Simulation summary

With TM, we obtain for Y₃PbC [Pm-3m, no. 221] (+0.8% biaxial strain parallel to (110)) an electronic DOS in a window of about ±0.2 eV centered on the Fermi energy of 0.476 states/eV per atom, an E_strained − E_unstrained of 1.659 meV atom⁻¹ and a mean in-plane stress (negative in compression) of 1.473 GPa.

With PBEsol, we obtain for FePd2Co2Pt4 [Cm] (on the lattice of FeCu2Co2Pt4) an electronic DOS in a window of about ±0.2 eV centered on the Fermi energy of 0.949 states/eV per atom, a spin polarisation in the vicinity of the Fermi level of -31.51 % and a maximum local spin moment of 2.948 μB.